DFT results

LAK on r²SCAN geometries run on Si3Ge (P-4m2) with N on 0.694% of the Si sites (2.5×10²⁰ cm⁻³), ordered alloy, periodic array of neutral dopants, site beside 4 Si, at the undoped r2SCAN lattice, site symmetry m, no spin-orbit coupling (remark: not checked against measurements) finished: shift of the valence band maximum on doping, referenced to the host atomic cores = -0.004 eV, VBM spectral weight = 94 %, VBM weight on N = 0.6 %, E_v(minority spin) − E_v(majority spin) = -0.010 eV, doping-induced conduction band edge shift (aligned at the host cores) = 0.007 eV, unfolded weight at the conduction band edge E_c = 99 %
r2SCAN run on InAlP2, P-4m2 phase, with 3.12% of P replaced by Se (6.8 × 10^20 cm^-3), ordered alloy, periodic array of neutral dopants, at the undoped r2SCAN lattice, no spin-orbit coupling (remark: not checked against measurements) finished: shift of the valence band maximum on doping, referenced to the host atomic cores = -0.055 eV, VBM spectral weight = 99 %, VBM weight on Se = 1.5 %, doping-induced conduction band edge shift (aligned at the host cores) = -0.051 eV, unfolded weight at the conduction band edge E_c = 96 %, Se-projected weight of the conduction-band edge = 2.1 %
r2SCAN run on β-Ga2O3 (C2/m) with substitutional Bi_Ga at a concentration of 1.6×10²¹ cm⁻³ (4.17% of Ga sites), periodic array of neutral dopants, site beside 6 O, at the undoped r2SCAN lattice, site symmetry m, no spin-orbit coupling (remark: not checked against measurements) finished: shift of the valence band maximum on doping, referenced to the host atomic cores = -0.016 eV, VBM spectral weight = 91 %, VBM weight on Bi = 0.2 %
LAK on r²SCAN+rVV10 geometries run on 2H-MoTe2 (P63/mmc) with W on 4.17% of the Mo sites (5.4×10²⁰ cm⁻³), bulk layered crystal, periodic array of neutral dopants, at the undoped r2SCAN+rVV10 lattice, no spin-orbit coupling (remark: not checked against measurements) finished: shift of the valence band maximum on doping, referenced to the host atomic cores = -0.001 eV, VBM spectral weight = 100 %, VBM weight on W = 2.2 %, doping-induced conduction band edge shift (aligned at the host cores) = 0.004 eV, unfolded weight at the conduction band edge E_c = 99 %, W-projected weight of the conduction-band edge = 1.7 %
LAK on r²SCAN geometries run on P-site-doped BP (F-43m) with 6.7×10²⁰ C atoms per cm³ (1.56% of that sublattice), periodic array of neutral dopants, at the undoped r2SCAN lattice, no spin-orbit coupling (remark: not checked against measurements) finished: shift of the valence band maximum on doping, referenced to the host atomic cores = 0.070 eV, VBM spectral weight = 98 %, VBM weight on C = 1.5 %, doping-induced conduction band edge shift (aligned at the host cores) = 0.052 eV, unfolded weight at the conduction band edge E_c = 99 %, C-projected weight of the conduction-band edge = 0.1 %
TASK on r²SCAN+rVV10 geometries run on silicon-doped γ-InSe, R3m, with Si substituting for 3.12% of the In atoms (5.3×10²⁰ /cm³), bulk layered crystal, periodic array of neutral dopants, site beside 3 Se and 1 In (in its layer's upper half, along z), at the undoped r2SCAN+rVV10 lattice, site symmetry 3m, no spin-orbit coupling (remark: not checked against measurements; another form is close in energy, and other methods may prefer it) finished: shift of the valence band maximum on doping, referenced to the host atomic cores = -0.054 eV, VBM spectral weight = 97 %, VBM weight on Si = 0.4 %, doping-induced conduction band edge shift (aligned at the host cores) = -0.111 eV, unfolded weight at the conduction band edge E_c = 95 %, Si-projected weight of the conduction-band edge = 2.2 %
TASK on r²SCAN geometries run on InSb (F-43m) with Be on 6.25% of the In sites (9.0×10²⁰ cm⁻³), periodic array of neutral dopants, at the undoped r2SCAN+rVV10 lattice, no spin-orbit coupling (remark: not checked against measurements) finished: shift of the valence band maximum on doping, referenced to the host atomic cores = 0.057 eV, VBM spectral weight = 97 %, VBM weight on Be = 0.6 %, doping-induced conduction band edge shift (aligned at the host cores) = 0.121 eV, unfolded weight at the conduction band edge E_c = 99 %, Be-projected weight of the conduction-band edge = 2.2 %
LAK on r²SCAN geometries run on R3m-structured InGaZnO4 with 7.7×10²⁰ Br atoms per cubic centimeter in place of 1.56% of its O atoms, crystal with Ga and Zn in separate layers, periodic array of neutral dopants, site beside 1 Ga and 3 Zn, at the undoped r2SCAN lattice, no spin-orbit coupling (remark: not checked against measurements) finished: shift of the valence band maximum on doping, referenced to the host atomic cores = -0.084 eV, VBM spectral weight = 88 %, VBM weight on Br = 1.0 %, doping-induced conduction band edge shift (aligned at the host cores) = 0.005 eV, unfolded weight at the conduction band edge E_c = 98 %, Br-projected weight of the conduction-band edge = 0.5 %
TASK on r²SCAN geometries run on α-phase Ga2O3 (space group R-3c) with 6.25% of the Ga atoms replaced by Ta (2.6×10²¹ cm⁻³), periodic array of neutral dopants, at the undoped r2SCAN lattice, no spin-orbit coupling (remark: not checked against measurements; dopant states pin the Fermi level, so the carrier count is an estimate) finished: shift of the valence band maximum on doping, referenced to the host atomic cores = -0.084 eV, VBM spectral weight = 94 %, VBM weight on Ta = 0.3 %, E_v(minority spin) − E_v(majority spin) = 0.008 eV, doping-induced conduction band edge shift (aligned at the host cores) = 0.161 eV, unfolded weight at the conduction band edge E_c = 95 %
LAK on r²SCAN geometries run on P-site-doped GaP (F-43m) with 3.9×10²⁰ Si atoms per cm³ (1.56% of that sublattice), periodic array of neutral dopants, at the undoped r2SCAN lattice, no spin-orbit coupling (remark: not checked against measurements) finished: shift of the valence band maximum on doping, referenced to the host atomic cores = 0.127 eV, VBM spectral weight = 82 %, VBM weight on Si = 5.8 %, doping-induced conduction band edge shift (aligned at the host cores) = 0.022 eV, unfolded weight at the conduction band edge E_c = 99 %, Si-projected weight of the conduction-band edge = 0.3 %
r2SCAN run on GaN (P63mc) with Zr on 2.78% of the Ga sites (1.2×10²¹ cm⁻³), periodic array of neutral dopants, at the undoped r2SCAN lattice, no spin-orbit coupling (remark: not checked against measurements) finished: shift of the valence band maximum on doping, referenced to the host atomic cores = -0.072 eV, VBM spectral weight = 92 %, VBM weight on Zr = 0.3 %, doping-induced conduction band edge shift (aligned at the host cores) = -0.009 eV, unfolded weight at the conduction band edge E_c = 97 %, Zr-projected weight of the conduction-band edge = 0.5 %
r2SCAN run on β-Ga2O3 (C2/m) with Ta on 2.5% of the Ga sites (9.5×10²⁰ cm⁻³), periodic array of neutral dopants, site beside 6 O, at the undoped r2SCAN lattice, site symmetry m, no spin-orbit coupling (remark: not checked against measurements) finished: shift of the valence band maximum on doping, referenced to the host atomic cores = -0.046 eV, VBM spectral weight = 96 %, VBM weight on Ta = 0.0 %, E_v(minority spin) − E_v(majority spin) = 0.001 eV, doping-induced conduction band edge shift (aligned at the host cores) = 0.004 eV, unfolded weight at the conduction band edge E_c = 93 %
LAK on r²SCAN geometries run on Al-site-doped AlP (F-43m) with 7.6×10²⁰ Sn atoms per cm³ (3.12% of that sublattice), periodic array of neutral dopants, at the undoped r2SCAN lattice, no spin-orbit coupling (remark: not checked against measurements) finished: shift of the valence band maximum on doping, referenced to the host atomic cores = -0.042 eV, VBM spectral weight = 99 %, VBM weight on Sn = 0.8 %, doping-induced conduction band edge shift (aligned at the host cores) = -0.059 eV, unfolded weight at the conduction band edge E_c = 99 %, Sn-projected weight of the conduction-band edge = 5.5 %
r2SCAN run on B-site-doped BAs (F-43m) with 5.7×10²⁰ C atoms per cm³ (1.56% of that sublattice), periodic array of neutral dopants, at the undoped r2SCAN lattice, no spin-orbit coupling (remark: not checked against measurements; its carriers are neither clearly free nor bound) finished: shift of the valence band maximum on doping, referenced to the host atomic cores = -0.033 eV, VBM spectral weight = 99 %, VBM weight on C = 0.7 %, doping-induced conduction band edge shift (aligned at the host cores) = -0.077 eV, unfolded weight at the conduction band edge E_c = 92 %, C-projected weight of the conduction-band edge = 5.0 %
LAK on r²SCAN geometries run on iodine-doped P6₃mc ZnO with 1.39% substitution on the oxygen sublattice (5.9×10²⁰ dopant atoms/cm³), periodic array of neutral dopants, at the undoped r2SCAN lattice, no spin-orbit coupling (remark: not checked against measurements) finished: shift of the valence band maximum on doping, referenced to the host atomic cores = 0.005 eV, VBM spectral weight = 95 %, VBM weight on I = 0.4 %, doping-induced conduction band edge shift (aligned at the host cores) = 0.027 eV, unfolded weight at the conduction band edge E_c = 97 %, I-projected weight of the conduction-band edge = 0.7 %
TASK on r²SCAN geometries run on 2H-CdS (P6₃mc) doped with In at 6.25% of the Cd sites (1.2×10²¹ In per cm³), periodic array of neutral dopants, at the undoped r2SCAN+rVV10 lattice, no spin-orbit coupling (remark: not checked against measurements; its carriers are neither clearly free nor bound) finished: shift of the valence band maximum on doping, referenced to the host atomic cores = -0.042 eV, VBM spectral weight = 96 %, VBM weight on In = 0.4 %, E_v(minority spin) − E_v(majority spin) = 0.008 eV
LAK on r²SCAN geometries run on c-SrTiO3:Ce (Pm-3m) with Ce_Sr on 6.25% of Sr sites, 1.0×10²¹ cm⁻³, periodic array of neutral dopants, at the undoped r2SCAN lattice, no spin-orbit coupling (remark: not checked against measurements; forms that distort the whole host were lower) finished: shift of the valence band maximum on doping, referenced to the host atomic cores = -0.061 eV, VBM spectral weight = 99 %, VBM weight on Ce = 0.3 %, E_v(minority spin) − E_v(majority spin) = 0.000 eV, doping-induced conduction band edge shift (aligned at the host cores) = 0.058 eV, unfolded weight at the conduction band edge E_c = 100 %
TASK on r²SCAN geometries run on P-4m2 InAlP2 doped with 1.4×10^21 cm^-3 O on P sites (6.25% substitution), ordered alloy, periodic array of neutral dopants, at the undoped r2SCAN lattice, no spin-orbit coupling (remark: not checked against measurements) finished: shift of the valence band maximum on doping, referenced to the host atomic cores = -0.109 eV, VBM spectral weight = 80 %, VBM weight on O = 1.2 %, E_v(minority spin) − E_v(majority spin) = 0.025 eV, doping-induced conduction band edge shift (aligned at the host cores) = 0.161 eV, unfolded weight at the conduction band edge E_c = 72 %
TASK on r²SCAN geometries run on cerium-doped P6₃mc ZnO with 2.08% substitution on the zinc sublattice (8.8×10²⁰ dopant atoms/cm³), periodic array of neutral dopants, at the undoped r2SCAN lattice, site symmetry m, no spin-orbit coupling (remark: not checked against measurements; another form is close in energy, and other methods may prefer it; the relaxation didn't fully converge) finished: shift of the valence band maximum on doping, referenced to the host atomic cores = -0.007 eV, VBM spectral weight = 92 %, VBM weight on Ce = 0.1 %, E_v(minority spin) − E_v(majority spin) = 0.000 eV, doping-induced conduction band edge shift (aligned at the host cores) = 0.004 eV, unfolded weight at the conduction band edge E_c = 95 %
TASK on r²SCAN geometries run on orthorhombic MgZnO2 (Pmc2₁) doped with Ce at 3.12% of the Zn sites, i.e. 6.6×10²⁰ Ce per cm³, ordered alloy, periodic array of neutral dopants, at the undoped r2SCAN lattice, no spin-orbit coupling (remark: not checked against measurements) finished: shift of the valence band maximum on doping, referenced to the host atomic cores = -0.018 eV, VBM spectral weight = 94 %, VBM weight on Ce = 0.0 %, E_v(minority spin) − E_v(majority spin) = 0.000 eV, doping-induced conduction band edge shift (aligned at the host cores) = -0.036 eV, unfolded weight at the conduction band edge E_c = 89 %
HSE06 on r²SCAN geometries run on P63mc phase of AlN incorporating 3.0×10²¹ Se atoms per cm³ in place of 6.25% of its N atoms, periodic array of neutral dopants, at the undoped r2SCAN lattice, no spin-orbit coupling (remark: not checked against measurements; the structure may be peculiar to so small a cell) finished: shift of the valence band maximum on doping, referenced to the host atomic cores = 0.074 eV, VBM spectral weight = 87 %, VBM weight on Se = 13 %, E_v(minority spin) − E_v(majority spin) = 0.027 eV
HSE06 on r²SCAN geometries run on cubic BN (F-43m) with O on 3.12% of the N sites (2.7×10²¹ cm⁻³), periodic array of neutral dopants, at the undoped r2SCAN lattice, no spin-orbit coupling (remark: not checked against measurements) finished: shift of the valence band maximum on doping, referenced to the host atomic cores = -0.123 eV, VBM spectral weight = 99 %, VBM weight on O = 1.6 %, doping-induced conduction band edge shift (aligned at the host cores) = -0.216 eV, unfolded weight at the conduction band edge E_c = 97 %, O-projected weight of the conduction-band edge = 2.5 %
TASK on r²SCAN geometries run on F-43m BP with [C_P] = 1.3×10²¹ cm⁻³ (3.12% of P sites), periodic array of neutral dopants, at the undoped r2SCAN lattice, no spin-orbit coupling (remark: not checked against measurements) finished: shift of the valence band maximum on doping, referenced to the host atomic cores = 0.109 eV, VBM spectral weight = 98 %, VBM weight on C = 2.3 %, doping-induced conduction band edge shift (aligned at the host cores) = 0.104 eV, unfolded weight at the conduction band edge E_c = 99 %, C-projected weight of the conduction-band edge = 0.3 %
r2SCAN run on Sb-site-doped InSb (F-43m) with 4.5×10²⁰ S atoms per cm³ (3.12% of that sublattice), periodic array of neutral dopants, at the undoped r2SCAN+rVV10 lattice, no spin-orbit coupling (remark: not checked against measurements; the doped cell's gap is inverted) finished: shift of the valence band maximum on doping, referenced to the host atomic cores = -0.071 eV, VBM spectral weight = 95 %, VBM weight on S = 0.9 %, doping-induced conduction band edge shift (aligned at the host cores) = -0.218 eV, unfolded weight at the conduction band edge E_c = 86 %, S-projected weight of the conduction-band edge = 2.1 %